Computed values

With HSE06 + spin-orbit coupling, we obtain for AgCuIn2Te4 in I-42m, no. 121 an undoped a-axis Seebeck coefficient at 300 K of -615 uV/K, an undoped a-axis Seebeck coefficient at 600 K of -315 uV/K, an undoped a-axis Seebeck coefficient at 900 K of -222 uV/K, a S_c (undoped, 300 K) of -599 uV/K, a S_c (undoped, 600 K) of -292 uV/K and a S_c (undoped, 900 K) of -192 uV/K.